{"formula": "B7N4P3", "sg": "Cm", "xc": "r2SCAN", "remark": "doubtful", "harmonic mean of the directional hole effective masses [mₑ]": 0.489}
{"formula": "MgBeSi2As2P2", "sg": "C2", "xc": "HSE06", "harmonic mean of the directional hole effective masses [mₑ]": 0.318, "MgBeSi2As4–MgBeSi2P4 mixing energy (I-4 endmembers as reference) [meV per atom]": 6.302}
{"formula": "BrN3Pb", "sg": "Pnma", "xc": "WC", "harmonic mean of the directional hole effective masses [mₑ]": 0.783}
{"formula": "ClSbSr4Te2", "sg": "I4/mmm", "xc": "PBEsol+D3(BJ)", "harmonic mean of the directional hole effective masses [mₑ]": 0.458}
{"formula": "BiO6Pb2Sc", "sg": "P21/c", "xc": "r2SCAN", "harmonic mean of the directional hole effective masses [mₑ]": 2.480}
{"formula": "Ag2BeSe4Si", "sg": "I-4", "xc": "PBEsol", "harmonic mean of the directional hole effective masses [mₑ]": 0.336, "G_VRH [GPa]": 20.05, "polycrystalline Young's modulus (Hill) [GPa]": 54.60, "elastic stiffness coefficient c11 [GPa]": 91.03, "elastic stiffness coefficient c12 [GPa]": 58.50, "elastic stiffness coefficient c13 [GPa]": 55.68}
{"formula": "WMoSSe3", "sg": "P2/m", "case": "sheet, 2 layers", "xc": "MS1", "remark": "doubtful", "harmonic mean of the directional hole effective masses [mₑ]": 0.483}
{"formula": "BaSrUNiO6", "sg": "F-43m", "xc": "r2SCAN", "remark": "doubtful", "harmonic mean of the directional hole effective masses [mₑ]": 1.453}
{"formula": "C6Co2NP5Sr6", "sg": "Pm", "xc": "PBEsol", "remark": "doubtful", "harmonic mean of the directional hole effective masses [mₑ]": 1.044}
{"formula": "ordered CuZn1.5Hg0.5BSe4", "sg": "C2", "xc": "BEEF-vdW", "harmonic mean of the directional hole effective masses [mₑ]": 0.242}
{"formula": "GaN2Y", "sg": "P3121", "xc": "r2SCAN", "remark": "doubtful", "harmonic mean of the directional hole effective masses [mₑ]": 1.799}
{"formula": "In2S3", "sg": "Pbam", "case": "2D sheet, thickness 1 layer", "xc": "r2SCAN+D3(BJ)", "harmonic mean of the directional hole effective masses [mₑ]": 0.669}
{"formula": "AlGaSbAs", "sg": "Cmmm", "xc": "r2SCAN", "harmonic mean of the directional hole effective masses [mₑ]": 0.178, "Al2SbAs–Ga2SbAs mixing energy (Cmmm endmembers as reference) [meV per atom]": 9.015}
{"formula": "BiBrPo", "sg": "P3m1", "xc": "rVV10", "harmonic mean of the directional hole effective masses [mₑ]": 0.485, "G_VRH [GPa]": 13.84, "polycrystalline Young's modulus (Hill) [GPa]": 35.71, "elastic stiffness coefficient c11 [GPa]": 53.05, "elastic stiffness coefficient c12 [GPa]": 16.91}
{"formula": "ordered AlP0.5As0.5", "sg": "P21/m", "xc": "LDA", "harmonic mean of the directional hole effective masses [mₑ]": 0.256}
{"formula": "In2Te5(II)", "sg": "C2/c", "case": "2D sheet, thickness 1 layer", "xc": "rVV10", "harmonic mean of the directional hole effective masses [mₑ]": 0.915}